DFT results

SrCaY2In4 in R-3m
functional: DFT-r2SCAN
Bader volume averaged over Sr sites: 19.6 Å3
Bader volume averaged over Ca sites: 15.1 Å3
Bader volume averaged over Y sites: 19.9 Å3
Bader volume averaged over In sites: 38.3 Å3

ZrRh₅Al₄ in P4/mmm
functional: DFT-r2SCAN
Bader volume averaged over Zr sites: 13.4 Å3
Bader volume averaged over Rh sites: 21.3 Å3
Bader volume averaged over Al sites: 5.1 Å3

VW₈Mo₄ in R3̄m
functional: DFT-r2SCAN
Bader volume averaged over V sites: 10.2 Å3
Bader volume averaged over W sites: 16.7 Å3
Bader volume averaged over Mo sites: 14.9 Å3

CaLaMg₄ in Imm2
functional: DFT-r2SCAN
Bader volume averaged over Ca sites: 18.0 Å3
Bader volume averaged over La sites: 33.0 Å3
Bader volume averaged over Mg sites: 32.0 Å3

PbTe₂ in Pnnm
functional: r²SCAN+rVV10
Bader volume averaged over Pb sites: 28.7 Å3
Bader volume averaged over Te sites: 43.1 Å3

LaPd₄Ga₈ in I4/mmm
functional: DFT-r2SCAN
Bader volume averaged over La sites: 21.2 Å3
Bader volume averaged over Pd sites: 18.0 Å3
Bader volume averaged over Ga sites: 15.5 Å3

CaIn₃Bi₂ in C2/c
functional: r²SCAN+rVV10
Bader volume averaged over Ca sites: 15.3 Å3
Bader volume averaged over In sites: 27.8 Å3
Bader volume averaged over Bi sites: 36.8 Å3

CoRh₄Ge₂ in R3̄m
functional: DFT-r2SCAN
Bader volume averaged over Co sites: 9.6 Å3
Bader volume averaged over Rh sites: 16.4 Å3
Bader volume averaged over Ge sites: 12.2 Å3

TiPd₄Pt in C2/m
functional: DFT-r2SCAN
Bader volume averaged over Ti sites: 9.5 Å3
Bader volume averaged over Pd sites: 15.6 Å3
Bader volume averaged over Pt sites: 17.6 Å3

Rb₂Np(PO₄)₂ in P3̄
functional: r²SCAN+U
Bader volume averaged over Rb sites: 26.8 Å3
Bader volume averaged over Np sites: 16.8 Å3
Bader volume averaged over P sites: 2.8 Å3
Bader volume averaged over O sites: 17.6 Å3

LiI·H₂O in Pmma
functional: r²SCAN+rVV10
Bader volume averaged over Li sites: 3.7 Å3
Bader volume averaged over O sites: 18.1 Å3
Bader volume averaged over H sites: 2.5 Å3
Bader volume averaged over I sites: 48.8 Å3

MgNi₄Zn₅ in P4/mmm
functional: DFT-r2SCAN
Bader volume averaged over Mg sites: 6.2 Å3
Bader volume averaged over Ni sites: 12.3 Å3
Bader volume averaged over Zn sites: 14.1 Å3